crystal & symmetry & case & theory & remark & result \\
\hline
clean TiN(100) & - & C atom (in C4H10Ga; bonded to 2 H, C and Ga; one of 2 alike) of the adsorbed product of the step GaEt3 → GaEt2* + Et*, coverage 0.86 per nm² & r2SCAN+rVV10 & the product may have lower forms & smallest bond length d(C–H) 1.09 Å; C-H bond length (max) 1.11 Å; length of the C–C bond 1.53 Å; bond length d(C-Ga) 2.02 Å; vertical offset Δz from the highest non-H atom of the pre-adsorption surface 2.9 Å \\
single-layer ZrSe2 capped with an oppositely oriented MgBr2 monolayer in the AbC BaC arrangement & - & sites lettered from the bottom, anions in capitals, strained to a common lattice & DFT-LDA & not checked against measurements & energy difference relative to the AbC AcB stacking configuration 13.74 meV per unit cell; vertical separation between the closest atomic planes of neighboring layers 3.124 Å; electrostatic potential difference (vacuum above minus vacuum below) 94.9 mV; ω_shear (rigid layers) 12.0 cm-1; wavenumber of the rigid-layer breathing mode 31.3 cm-1 \\
In-Ga-O in the amorphous phase (In:Ga at. ratio 3:1) & - & O atom (bonded to 3 In and 1 Ga; 2.90 Å from the defect) at an O vacancy (charge +2; the missing O was bonded to 3 In and 1 Ga; nearest metals In at 1.9 Å, In at 2.2 Å, Ga at 2.4 Å, In at 2.6 Å and In at 3.3 Å) & r²SCAN & such values missed their lab check; a learned potential made the glass; the sign means little, as η is near 1 & C_Q (e²qQ/h) of ¹⁷O -1.75 MHz; η (EFG) 0.98 \\
CF2 adsorbed on single-layer MoSe2 without a substrate & - & coverage 0.66 per nm², intact & ωB97M-V//r2SCAN+rVV10 & not checked against measurements & electronic adsorption energy ΔE_ads, exothermic negative -0.15 eV \\
CH3CC(ads) → CH2CC(ads) + H(ads) on CoSi2(110) with mixed Co/Si termination & - & - & harmonic transition-state theory on r2SCAN+rVV10//rev-vdW-DF2 & the same calculation in rev-vdW-DF2 missed its lab check on barriers & log₁₀ of the forward rate constant kf (s⁻¹) at 200 °C 0.3; log₁₀ of the forward rate constant kf (s⁻¹) at 300 °C 2.4; log₁₀ of the forward rate constant kf (s⁻¹) at 400 °C 3.9; log10(k_rev/s⁻¹) at 300 °C, per site at unit coverages 4.3 \\
zircon-type ZrSiO4 & - & Pt in an interstitial position (Pt_i) & r2SCAN with HSE06 band edges & a lower state may be missing; a charge may not be stable; such peaks were too low in GaN & Eem (radiative e⁻ capture, initial charge +1) 1.99 eV \\
polar orthorhombic (Pca21) HfO2 with Mg on 3.12% of the cation sites and W on 3.12% of the cation sites & - & stress-free, one quasi-random Hf30MgWO64 cell & DFT-LDA & - & mean static dielectric constant at fixed strain 21.7; εaa(0) at fixed strain, a being the long axis 19.6; ε22^S (static) 23.8; static k value along the polar c axis at fixed strain 21.7 \\
gas-phase ion-pair formation e⁻ + NbCl4(OtBu) → NbCl3(OtBu)⁺ + Cl⁻ + e⁻ & - & - & PBE0-D3(BJ)//ωB97X-D3(BJ) & not checked against measurements & Eth (thermochemical, 0 K) 6.41 eV \\
reduced-density amorphous InGaZnO4 (ρ = 4.75 g cm⁻³) & - & O atom (neighbours Ga at 1.84 Å (which has 4 O), Zn at 1.94 Å (4 O), In at 2.12 Å (5 O)), defect-free, quenched sample 8, 1 eV broadening, energy scale calibrated to ZnO's measured peak & r2SCAN with a full core hole & not checked against measurements; a learned potential made the glass & oxygen K-edge photoabsorption cross section at peak 1 of 2 0.82 Mb; O K-edge XAS peak cross-section (peak 2 of 2) 0.92 Mb \\
a-In–Ga–Zn–O with cation ratio In:Ga:Zn = 10:1:1 & - & O atom (bonded to 3 In at 2.04 to 2.12 Å), defect-free, quenched sample 5 & HSE06 on r2SCAN geometries & such values missed their lab check; a learned potential made the glass; the sign means little, as η is near 1 & C_Q (e²qQ/h) of ¹⁷O 3.61 MHz \\
the aqueous cleavage of the Ge-H bond of GeH2(GeH3)-H (a cluster model of germanium) by F⁻ with NH4⁺ & - & 3 further explicit waters, etchant at 1 mol/L, its parts already together, direct path with no adduct & LC-ωPBE-D3(BJ)/SMD//B3LYP-D4 & this method missed its lab check; the change with temperature is unreliable; ωB97M-V's barriers for Ge and SiGe are far above those from measured etch rates & log10 of the pseudo-first-order Eyring rate constant per bond in s⁻¹ at 80 °C and 1 mol/L preassociated etchant -11.0 \\
elementary step ZrF4(ads) + AlCl3(ads) → AlCl3F(ads) + ZrF3(ads) on Al-terminated D0_23 ZrAl3(110) & - & - & r2SCAN+rVV10//rev-vdW-DF2 & the same calculation in rev-vdW-DF2 missed its lab check & activation energy relative to the separately adsorbed reactants 1.26 eV \\
Al3Nb & I4/mmm, no. 139 & D022 structure, in tension along [101], other stresses relaxed & RPBE & the same calculation in r2SCAN missed its lab check & ideal tensile strength (ITS, first local maximum in true stress) 19.3 GPa \\
short-circuited TiN(111)/wz-AlN(0001)/TiN(111) heterostructure with each electrode terminated by its Ti plane & - & 8 cation planes thick, rock-salt TiN strained to fit the film, abrupt single-domain model, with 1/3 N removed for each outermost cation at its top interface, at the bottom electrode & spin-polarized r2SCAN+rVV10 on geometries relaxed without spin & the same calculation in r2SCAN+rVV10 missed its lab check; sensitive to spin; includes any change in the interface's bonding & electron barrier change ΔΦn upon polarization switching (away from the electrode minus toward it) -0.19 eV \\
bare (-111) surface of the monoclinic polymorph of ZrO2 & - & ordered monolayer of the carboxylic acid C12H25NO2 (R-COOH → RCOO* + H*, R = 11-aminoundecyl, H* on a surface anion), 2.25 molecules per nm², 1 per cell & BEEF-vdW on rev-vdW-DF2 geometries & this kind of calculation missed its lab check; such changes were mostly too negative & WF shift vs. uncoated substrate (flat-band vacuum-level step) -0.61 eV \\
Ga-Zn-O in the amorphous phase (Ga:Zn at. ratio 5:1) & - & Ga atom (neighbours O at 1.79, 1.84, 1.84 and 1.89 Å; nearest metal Ga at 2.83 Å), defect-free, quenched sample 8 & HSE06 ΔSCF on r2SCAN geometries & not checked against measurements; a learned potential made the glass & XPS chemical shift ΔEb of the Ga 2p level relative to its mean in the defect-free film -0.35 eV \\
third transition state in the aqueous cleavage of the Ge-O bond of Ge(OH)3-OSiH3 (a cluster model of SiGe's oxide) by HF & - & 2 further explicit waters, etchant at 1 mol/L, associative path; at this point: Ge-O breaks & ωB97M-V/SMD//B3LYP-D4 & - & Wiberg bond order (WBO) of the germanium–oxygen bond to the leaving group 0.11; intrinsic atomic orbital (IAO) charge on the Ge center 1.81 e; q_IAO(leaving O) -0.90 e \\
bare Ir(111) & - & Co atom (bonded to 4 C, and to Ir of the surface) of intact adsorbed dicobalt hexacarbonyl tert-butylacetylene, coverage 0.63 per nm² & r2SCAN+rVV10 & partly dissociated, with a bond stretched by over 18%; at best metastable, as a reacted form is lower & smallest bond length d(Co–C) 1.74 Å; Co-C bond length (max) 2.00 Å; adsorbate–substrate bond distance d(Co–Ir) 2.56 Å; vertical offset Δz from the highest non-H atom of the pre-adsorption surface 2.1 Å \\
a-In–Ga–Zn–O with cation ratio In:Ga:Zn = 4:1:1 & - & O atom (bonded to 1 In, 1 Ga and 1 Zn; 3.44 Å from the defect) at interstitial H (charge -1; as a hydroxyl; nearest metals Zn at 2.4 Å, In at 2.7 Å, In at 3.1 Å, Ga at 3.1 Å and Ga at 3.2 Å) & r²SCAN & such values missed their lab check; a learned potential made the glass; it may ionize in a larger cell; metals trap two of the electrons, and in HSE06 such forms are almost never as stable as charge +1; includes a lasting rearrangement of the glass & C_Q (e²qQ/h) of ¹⁷O 3.99 MHz; η (EFG) 0.71 \\
gas-phase ligand exchange SiBr4 + Al(N(CH3)2)3 → SiBr3N(CH3)2 + Al(N(CH3)2)2Br & - & - & ωB97M-V//ωB97X-D3(BJ) & not checked against measurements & H(TS) − H(separated reactants) at 298 K on the singlet (S = 0) surface 7.0 kJ mol⁻¹ \\
alpha-quartz SiO2 & P3221, no. 154 & O-S pair (O_i–S_O), charge +1, spin 1/2, about C1 symmetry, nucleus: O with 2 Si at 1.59 to 1.63 Å, 2.93 Å from the atom with the most spin & PBEsol on HSE06 geometries & - & ¹⁷O isotropic hyperfine coupling constant -1.48 MHz; ¹⁷O anisotropic hfi parameter (A∥ − a)/2 -3.10 MHz; quadrupolar coupling constant χ of oxygen-17 -4.66 MHz; Voronoi spin population of the atom 0.019 electrons \\
the reaction Cu(CH3)* → Cu* + CH3* on Al/Cu-terminated η2-CuAl(001) (axes b < c < a) & - & - & rev-vdW-DF2 & this method missed its lab check & ETS − EIS, with the adsorbed reactant as initial state 0.64 eV \\
pristine Si(001)(2×1) & - & band of the Si-H stretch of SiH bonded to two Cl and Ge (one mode per cell) at the reacting site after the step SiH2Cl2(g) → SiHCl2* + H* (at neighbouring atoms of two dimers in one row (bare Ge and bare Ge)), 2.4 nm² cell & GGA-PBEsol & not checked against measurements; the product may have lower forms & infrared intensity per cell for polarization perpendicular to the surface 9.6 km/mol \\
CH3O(ads) → CH3(ads) + O(ads) on HfN(100) with mixed Hf/N termination & - & - & harmonic transition-state theory on r2SCAN+rVV10//rev-vdW-DF2 & the same calculation in rev-vdW-DF2 missed its lab check on barriers & log₁₀ of the forward rate constant kf (s⁻¹) at 200 °C -8.6; log₁₀ of the forward rate constant kf (s⁻¹) at 300 °C -5.0; log₁₀ of the forward rate constant kf (s⁻¹) at 400 °C -2.4; log10(k_rev/s⁻¹) at 300 °C, per site at unit coverages -12.5 \\